Ru(acac)2(CO)<sub>2</sub>* -> Ru(CH<sub>3</sub>C(O)CHC(CH<sub>2</sub>)O)(acac)(CO)<sub>2</sub>* + H* on Ru(0001), B precoverage 23.9 per nm² (1.59 nm² cell, acac: acetylacetonate) was studied in RPBE//rev-vdW-DF2 (remark: the surface itself rearranges; the search may have missed a lower arrangement of the layer), where its saddle-point energy with respect to the gaseous reactant equals 1.64 eV and its ΔE<sub>a</sub>,app (covered − clean), with gas-phase reference states equals 1.06 eV. the reaction MoBr4* → MoBr3* + Br* on Mo(110) precovered with 14.3 Al per nm² (1.12 nm² cell) was studied in RPBE//rev-vdW-DF2, where its saddle-point energy with respect to the gaseous reactant equals -1.92 eV. Within RPBE//rev-vdW-DF2, the conversion of adsorbed Rh(acac)3 into adsorbed Rh(CH<sub>3</sub>C(O)CHC(CH<sub>2</sub>)O)(acac)2 plus adsorbed H on Rh(211) covered beforehand with 1.1 acac per nm² (1.78 nm² cell, acac: acetylacetonate) (remark: the barrier may be too high, as the path starts above the reactants' lowest state; any barrier to entering the layer is left out) is found to have a saddle-point energy with respect to the gaseous reactant of 2.78 eV.